Calculated properties

monoclinic HfO2(001) on amorphous SiO2, Si atom (bonded to 3 O at 1.62 to 1.66 Å and 1 Si at 2.36 Å; 1.6 Å from the defect's centre; 2.9 Å into the amorphous SiO2 from the interface) at an O vacancy (charge 0; 2.0 Å into the amorphous SiO2 from the interface) in a stack / r²SCAN ΔSCF on HSE06 geometries (remark: atoms' shifts narrowly missed their lab check; one small model of the interface; the frozen core made Si's shifts 12% too large in test molecules) / Si 2p CLS vs. the same atom with the defect absent: -1.12 eV
SiO2-covered Si(001), Si atom (bonded to 1 H at 1.45 Å and 3 O at 1.62 to 1.65 Å; bonded to the added H; 1.9 Å into the amorphous SiO2 from the interface) at a regular Si-Si bond with added 2 H (charge 0; 1.2 Å into the amorphous SiO2 from the interface) in a stack / r²SCAN ΔSCF on HSE06 geometries (remark: atoms' shifts narrowly missed their lab check; one small model of the interface; the frozen core made Si's shifts 12% too large in test molecules; includes this model's interface dipole) / Si 2p BE shift (zero at the mean line inside defect-free Si): 3.30 eV
HfO2/SiO2 on (001) Si0.75Ge0.25 coherently strained to silicon, Si atom (bonded to 1 F at 1.61 Å, 2 Ge at 2.34 to 2.35 Å and 1 Si at 2.42 Å; bonded to the added F; 0.7 Å into the Si0.75Ge0.25 from the Si0.75Ge0.25/SiO2 interface at the channel's lower face) at a Si dangling bond (backed by two Ge and one Si) with added F (charge 0; at the Si0.75Ge0.25/SiO2 interface at the channel's lower face) in a stack / PBEsol ΔSCF on HSE06 geometries (remark: atoms' shifts narrowly missed their lab check; one small model of the interface; the alloy is an ordered stand-in; the frozen core made Si's shifts 12% too large in test molecules) / Si 2p CLS vs. the same atom with the defect absent: 0.99 eV / initial-state component of the Si 2p CLS vs. the same atom in the defect-free cell: 0.86 eV / final-state contribution to the Si 2p core-level shift relative to the same atom without the defect: 0.13 eV
SiO2 on (11-20) 4H-SiC, Si atom (bonded to 2 O at 1.56 to 1.65 Å, 1 H at 1.81 Å and 1 C at 1.82 Å; 2.2 Å from the defect's centre; 0.8 Å into the amorphous SiO2 from the interface) at an O vacancy (charge +2; 0.6 Å into the amorphous SiO2 from the interface) in a stack / HSE06 ΔSCF (remark: atoms' shifts narrowly missed their lab check; one small model of the interface; the frozen core made Si's shifts 12% too large in test molecules; includes this model's interface dipole) / Si 2p CLS vs. the mean BE inside defect-free 4H-SiC: 3.24 eV